Computed values

When triclinic CuO6V2 is calculated with r2SCAN+U+rVV10, the gain of a spin spiral over the lowest collinear order is 0.0 meV per magnetic atom, the share of a twist's cost that competing couplings take away is 25 %, the angle from collinear of the spiral's nearest spins that turn is 0.00 ° and the twist of the spin spiral is 0 ° per nm.
When Ag3F6Ni in P21/c, #14 is calculated with r2SCAN+U, the gain of a spin spiral over the lowest collinear order is 0.0 meV per magnetic atom, the share of a twist's cost that competing couplings take away is 10 %, the angle from collinear of the spiral's nearest spins that turn is 0.00 ° and the twist of the spin spiral is 0 ° per nm.
When Al6Fe5 in Immm, #71 is calculated with r2SCAN, the gain of a spin spiral over the lowest collinear order is 0.0 meV per magnetic atom, the angle from collinear of the spiral's nearest spins that turn is 0.00 ° and the twist of the spin spiral is 0 ° per nm.
When Fe3Ir8 in C2/m, #12 is calculated with r2SCAN, the gain of a spin spiral over the lowest collinear order is 0.0 meV per magnetic atom, the angle from collinear of the spiral's nearest spins that turn is 0.00 ° and the twist of the spin spiral is 0 ° per nm.
When B2FeNa3O6 in P21/c, #14 is calculated with r2SCAN+U, the gain of a spin spiral over the lowest collinear order is 0.0 meV per magnetic atom, the angle from collinear of the spiral's nearest spins that turn is 0.00 ° and the twist of the spin spiral is 0 ° per nm.
We ran r2SCAN on AlFeMn in P4/nmm, #129 and found that its gain of a spin spiral over the lowest collinear order is 0.0 meV per magnetic atom, its share of a twist's cost that competing couplings take away is 15 %, its angle from collinear of the spiral's nearest spins that turn is 0.00 ° and its twist of the spin spiral is 0 ° per nm.
When O7Ti2V2 in P-1, #2 is calculated with r2SCAN+U, the gain of a spin spiral over the lowest collinear order is 0.0 meV per magnetic atom, the twist of the spin spiral is 0 ° per nm and the angle from collinear of the spiral's nearest spins that turn is 0.00 °.
When CuFeO3 in P212121, #19 is calculated with r2SCAN+U+rVV10, the gain of a spin spiral over the lowest collinear order is 0.0 meV per magnetic atom, the twist of the spin spiral is 0 ° per nm, the angle from collinear of the spiral's nearest spins that turn is 0.00 ° and the share of a twist's cost that competing couplings take away is 0.00 %.
We ran r2SCAN+U on Li4Ni3O16Sb2Sn3 in Cm, #8 and found that its gain of a spin spiral over the lowest collinear order is 0.3 meV per magnetic atom.
We ran r2SCAN+U on CrFeO6Te in P42nm, #102 and found that its gain of a spin spiral over the lowest collinear order is 0.0 meV per magnetic atom, its twist of the spin spiral is 0 ° per nm, its angle from collinear of the spiral's nearest spins that turn is 0.00 ° and its share of a twist's cost that competing couplings take away is 15 %.